Compound  Space group  Functional  Result
KBaPaO4 (potassium barium protactinium oxide)  I4mm  r²SCAN shifted to the HSE06 gap + spin-orbit coupling  n∞ 1.84; ion-clamped dielectric constant 3.37; n at 589 nm 1.86; birefringence in the long-wavelength limit 0.066; birefringence Δn at 589 nm 0.068; Abbe number 42
CaY2O2 (calcium yttrium oxide)  I4/mmm  r²SCAN+rVV10  interband part of Im ε(ω) at a photon energy of 0.5 eV 18; interband part of Im ε(ω) at a photon energy of 0.75 eV 9.3; interband part of Im ε(ω) at a photon energy of 1 eV 5.0; interband part of Im ε(ω) at a photon energy of 1.25 eV 1.9; interband part of Im ε(ω) at a photon energy of 1.5 eV 3.1; interband part of Im ε(ω) at a photon energy of 2 eV 4.7
Cu2AsPO7  Cm  r2SCAN  dNN(P–O) 1.51 Å; dNN(As–O) 1.67 Å; dNN(Cu–O) 1.92 Å
La-Cu-Ag compound La3CuAg2  Cmmm  r2SCAN  per-atom electron population of the occupied Ag(4d) states 9.7; occupied Ag 4d band center relative to the Fermi level -5.08 eV
La-Pd-Al compound La5Pd2Al  I4/mcm  r2SCAN  modulus of rigidity (G) 13.6 GPa; E 37.1 GPa; Poisson ratio 0.37; ρ_calc 6.68 g/cm³; bulk modulus B 46.5 GPa; A^U 0.14
Y3InS6 (yttrium indium sulfide)  Pnnm  r2SCAN  ratio of bulk to shear moduli (K/G) 2.08; P-wave velocity VP 5.60 km/s; S-wave velocity VS 3.03 km/s; mean acoustic wave velocity 3.39 km/s; Debye temperature 363 K; minimum lattice thermal conductivity κ_min 0.84 W/(m·K)
LiNpVO6 (lithium neptunium vanadium oxide)  P-1  r²SCAN+U  lithium electric field gradient (Vzz) -0.07 ×10²¹ V/m²; electric field gradient asymmetry η at the lithium nucleus 0.30; Li quadrupolar coupling constant CQ (absolute value) 0.068 MHz; highest ν_NQR(Li) 0.034 MHz; vanadium electric field gradient (Vzz) 1.38 ×10²¹ V/m²; electric field gradient asymmetry η at the vanadium nucleus 0.25
MnCo10B3  Fm-3m  r2SCAN  plasma frequency 2.22 eV; rms electron group velocity at EF 1.47 ×10⁵ m/s; resistivity–mean free path product (ρλ) 19.5 ×10⁻¹⁶ Ω m²; transport spin polarization Pt 62 %
Y-Pt-Cu compound Y2Pt5Cu5  Pmmm  r2SCAN  average interband contribution to Im(ε) in the 800–2500 nm range 41
Ac5Os2O12 (actinium osmium oxide)  C2/m  r2SCAN  per-atom electron population of the occupied O(2p) states 4.7; mean energy of the filled oxygen 2p states measured from the valence band edge -3.76 eV
Hf-Pd-Cu-Zn compound HfPdCuZn  F-43m  r2SCAN  unscreened Drude plasma frequency ħω_p 5.04 eV; lowest plasmon excitation energy 13.50 eV; −ε1/ε2 at 633 nm 0.74; solar absorptivity of the opaque material 40 %; light transmittance τv of a 10 nm layer 53 %; average interband contribution to Im(ε) in the 800–2500 nm range 40
Sr8Pd2Pt  C2/m  r2SCAN  volume per atom 41 Å^3/atom
CuFeF5  P-1  r²SCAN+U  modulus of rigidity (G) 29.2 GPa; E 71.4 GPa; Poisson ratio 0.22; ρ_calc 3.95 g/cm³; bulk modulus B 32.5 GPa; A^U 8.4
Y6Ag2C (yttrium silver carbide)  P21/c  r2SCAN  number of electrons per f.u. not assigned to any atom 0.61
Y-Pt-Al compound YPt5Al2  I4/mmm  r2SCAN  real part of the dielectric constant at a wavelength of 633 nm 6.8; imaginary part of the relative permittivity at 633 nm 20
Ti-Co-Bi compound Ti6CoBi2  P-62m  r2SCAN  volume per atom 18 Å^3/atom